PET-OMat-S (machine-learned potential) predicts that Sc$_{4}$Pd$_{2}$NiZn in R$\bar{3}$m has a volume of 17.8 Å³ per atom. DFT-HSE06 predicts that the (100) surface of MnFe$_{2}$Ga in Immm (d$_{slab}$ = 8.8 Å) (remark: doubtful: it includes the strain energy of another functional's geometry) has a surface energy of 1.41 J/m².